Crystal  Case  Theory  Remark  Mean Bader charge (added H bonded to 1 O) [e]  Mean H-O bond length (added H bonded to 1 O) [Å]
rearranged fluorinated rutile TiO2(110) with F at terminal and bridging sites, after HF adsorption to a coverage of 3.5 nm⁻²  A = 1.15 nm² per surface cell  r2SCAN+rVV10  a rebuilt layer, which a real surface needn't reach; sensitive to the slab's thickness  0.69  0.996